Simulation summary

When MgFe4As12 in Im-3 is calculated with r²SCAN, the magnetic moment is 0.0 μB/atom. When Pu2NSCl2 in Pmc21 is calculated with r2SCAN+rVV10, the magnetic moment is 1.5 μB/atom. When RbLi4Cu3Cl12 in Im-3 is calculated with r²SCAN, the magnetic moment is 0.1 μB/atom. We ran r2SCAN+U on Rb2NaPuOF5 in I4mm and found that its magnetic moment is 0.4 μB/atom. We ran r²SCAN on PtCrGeO6 in P42nm and found that its magnetic moment is 0.2 μB/atom. We ran r2SCAN+rVV10 on KCeHg2Br8 in P-1 and found that its magnetic moment is 0.1 μB/atom. When LiPu4F10 in P-1 is calculated with r²SCAN, the magnetic moment is 1.5 μB/atom. When PuNi in Cmcm is calculated with r²SCAN, the magnetic moment is 2.8 μB/atom.